Computed values

Mn4Y8Ba5O21 in I4/m | HSE06, on the structure from r2SCAN+U | ion-clamped dielectric constant from the HSE06 hybrid functional: 4.04
MgGeO3 in Pbca | HSE06, on the structure from r2SCAN | ion-clamped dielectric constant from the HSE06 hybrid functional: 2.99
Al2GaSb3 in Cc | HSE06, on the structure from r2SCANh | ion-clamped dielectric constant from the HSE06 hybrid functional: 11.02
Ge2SeS in P21/m | HSE06, on the structure from r2SCAN+rVV10 | ion-clamped dielectric constant from the HSE06 hybrid functional: 11.34
In2AlN3 in Cmc21 | HSE06, on the structure from r2SCANh | ion-clamped dielectric constant from the HSE06 hybrid functional: 5.61